DFT results

Hf₃Mn₂Ag (space group P4/mmm, No. 123) was studied in r2SCAN meta-GGA, where its second-order elastic constant C11 equals 276 GPa, its second-order elastic constant C12 equals 72.6 GPa, its second-order elastic constant C13 equals 103 GPa, its second-order elastic constant C33 equals 194 GPa, its second-order elastic constant C44 equals 53.9 GPa and its second-order elastic constant C66 equals 51.4 GPa.
MgNi₂Bi₄ (space group Cmcm, No. 63) was studied in r2SCAN+rVV10, where its second-order elastic constant C11 equals 104 GPa, its second-order elastic constant C12 equals 23.5 GPa, its second-order elastic constant C13 equals 21.8 GPa, its second-order elastic constant C22 equals 102 GPa, its second-order elastic constant C23 equals 21.6 GPa and its second-order elastic constant C33 equals 56.1 GPa.
Within r2SCAN+rVV10, ordered TaTe₁.₅S₀.₅ (space group P-1, No. 2) is found to have a second-order elastic constant C44 of 11.5 GPa, a second-order elastic constant C55 of 50.6 GPa, a second-order elastic constant C66 of 11.3 GPa, a second-order elastic constant C14 of -4.8 GPa, a second-order elastic constant C15 of 0.3 GPa and a second-order elastic constant C16 of 0.2 GPa.
Ba₅Ru₂O₉(O₂) (space group C2/c, No. 15) was studied in r2SCAN meta-GGA, where its second-order elastic constant C11 equals 133 GPa, its second-order elastic constant C12 equals 60.0 GPa, its second-order elastic constant C13 equals 66.9 GPa, its second-order elastic constant C22 equals 124 GPa, its second-order elastic constant C23 equals 64.0 GPa and its second-order elastic constant C33 equals 220 GPa.
Sr₇Ge₆ (space group Pnma, No. 62) was studied in r2SCAN meta-GGA, where its second-order elastic constant C11 equals 58.3 GPa, its second-order elastic constant C12 equals 18.7 GPa, its second-order elastic constant C13 equals 25.3 GPa, its second-order elastic constant C22 equals 68.5 GPa, its second-order elastic constant C23 equals 25.1 GPa and its second-order elastic constant C33 equals 68.3 GPa.
LiSr₂ReO₆ (space group I4/m, No. 87) was studied in r2SCAN meta-GGA, where its second-order elastic constant C11 equals 179 GPa, its second-order elastic constant C12 equals 38.9 GPa, its second-order elastic constant C13 equals 78.3 GPa, its second-order elastic constant C33 equals 138 GPa, its second-order elastic constant C44 equals 35.1 GPa and its second-order elastic constant C66 equals 40.2 GPa.
MgRuO₄ (space group P2/c, No. 13) was studied in r2SCAN meta-GGA, where its second-order elastic constant C46 equals -18.4 GPa.
Within r2SCAN+rVV10, Pt₂IrO₆ (space group C2/m, No. 12) is found to have a second-order elastic constant C44 of 65.5 GPa, a second-order elastic constant C55 of 92.6 GPa, a second-order elastic constant C66 of 85.5 GPa, a second-order elastic constant C15 of 89.1 GPa, a second-order elastic constant C25 of 39.6 GPa and a second-order elastic constant C35 of 80.6 GPa.
Within r2SCAN+rVV10, SrCa₂Se₃ (space group Immm, No. 71) is found to have a second-order elastic constant C44 of 26.5 GPa, a second-order elastic constant C55 of 49.7 GPa and a second-order elastic constant C66 of 26.7 GPa.
Within r2SCAN+U, brackebuschite (Pb₂MnV₂O₈(OH)) is found to have a second-order elastic constant C46 of 3.1 GPa.
SrNi₂P₄ (space group Fddd, No. 70) was studied in r2SCAN meta-GGA, where its second-order elastic constant C11 equals 196 GPa, its second-order elastic constant C12 equals 64.8 GPa, its second-order elastic constant C13 equals 64.4 GPa, its second-order elastic constant C22 equals 184 GPa, its second-order elastic constant C23 equals 77.1 GPa and its second-order elastic constant C33 equals 202 GPa.
Within r2SCAN meta-GGA, AcTiAsO2 (space group Cmcm) is found to have a second-order elastic constant C11 of 182 GPa, a second-order elastic constant C12 of 76.8 GPa, a second-order elastic constant C13 of 90.1 GPa, a second-order elastic constant C22 of 267 GPa, a second-order elastic constant C23 of 73.0 GPa and a second-order elastic constant C33 of 188 GPa.